DFT results

rMS-RPBEl gives CsKMnF2Cl4 in I-4m2, No. 119 (remark: doubtful: the cell and its end members may not have kept one structure) an energy of mixing from Cs2MnF2Cl4 and K2MnF2Cl4 in the I4/mmm structure of 8.818 meV/atom.